First-principles data

Within transition-state theory on optB88-vdW//r2SCAN+rVV10, the reaction [CH3O3S]* + Hf(NMe2)4 → NMe2* + [CH3O3S]Hf(NMe2)3 (Hf(NMe2)4 = tetrakis(dimethylamido)hafnium) at a full inhibitor layer of methanesulfonic acid (bound by MeSO3H + NH2* → CH3SO3* + NH3; 3.4 per nm²), less one molecule per cell, on amorphous Si3N4, surface groups: 4.3 NH2/nm² + 4.3 NH/nm² (at a gas pressure of 10 Pa, in a 1.16 nm² simulation cell) (remark: not checked against measurements; an unconfirmed saddle; its edge-sharing tetrahedra may be unusually reactive; one patch of a glass that a learned potential made; the slab has a lower form; with estimated vibrations) is found to have a log10 of the rate constant from the adsorbed state in s⁻¹ at 250 °C of -5.0.

A nitrogen substitutional on oxygen in θ-Al2O3 [C2/m] (lowest-energy configuration for each charge state) was studied in HSE (remark: its two charges lie on unlike sites or axes; not checked against measurements), where its (1-/0) thermodynamic transition level above the valence band edge equals 2.66 eV, its pressure dependence of the (0/-1) level above E_V, d(E_T − E_V)/dP equals 6 meV/GPa and its d[E_C − ε(0/-1)]/dP equals 39 meV/GPa.